Calculated properties

MACE-MPA-0 (machine-learned potential) run on PbCuH4 (P4/mmm, No. 123) (remark: doubtful: it relaxed to a cell whose proportions differ from the given one's by over 8%) finished: minimum optical phonon frequency ω_min at the Γ point (imaginary modes negative) = -42.88 cm⁻¹
GGA-PBE run on 2H-gold, +3.6% shear strain between [1-100] and [0001] finished: minimum optical phonon frequency ω_min at the Γ point (imaginary modes negative) = 32.08 cm⁻¹